With r2SCAN+rVV10, we obtain for SiH2I2 adsorbed on bare θ-TaN(0001), ending in Ta (coverage 1.12 per nm², reacted: split into SiH2 (on Ta) and 2 × I (on Ta), 2 I-Si bonds opened) (remark: the surface is metastable, as it has a lower form) a shortest bond from adsorbate I to surface Ta of 2.81 Å, a shortest bond from adsorbate Si to surface Ta of 2.50 Å and a shortest bond from adsorbate H to surface Ta of 1.90 Å.